First-principles data

CoIr3Ni2Si3 in P3m1 was studied in r2SCAN, where its net magnetization equals 0.39 Bohr magnetons per atom.